DFT results

Ba2LaRuO6 (R-3) / rSCAN (remark: not the ground state; doubtful: it includes the strain energy of another functional's geometry) / E_f -2.69 eV atom⁻¹
Hf2ZrWN4 (P3m1) / MACE-MPA-0 (machine-learned potential) / E_f -1.35 eV atom⁻¹
HfSnZrSe5Te (Cm) / rev-vdW-DF2 (remark: doubtful: it includes the strain energy of another functional's geometry) / E_f -0.90 eV atom⁻¹
Ba2CaSnS4 (P2/m) / PET-MAD-S 1.6 (machine-learned potential) / E_f -1.91 eV atom⁻¹